Simulation summary

## Rb₂N₂O₃Se₂S (Pm)
DFT (PBEsol) results
mean S NN distance: 1.714 Å
mean Se NN distance: 1.895 Å

## ordered Na₂Se₀.₅S₂.₅ (Cm)
r2SCAN meta-GGA results
mean S NN distance: 2.150 Å
mean Se NN distance: 2.242 Å

## Ge₂Bi₂S₂Te₃ (Cm)
DFT (PBEsol) results
mean S NN distance: 2.409 Å

## SnPbGe₂Se₂S₂ (Pm)
rVV10 results
mean S NN distance: 2.408 Å

## LiSbS₂ (P2₁/m)
DFT (PBE) results
mean S NN distance: 2.475 Å

## SnSi₂S₃O₃ (P1)
DFT (PBEsol) results
mean S NN distance: 2.134 Å

## Pb2LaNbS2O4 (Pmm2)
DFT (PBEsol) results
mean S NN distance: 2.460 Å

## Na₃BSe₂S (Cc)
r2SCAN meta-GGA results
mean S NN distance: 1.806 Å
mean Se NN distance: 1.997 Å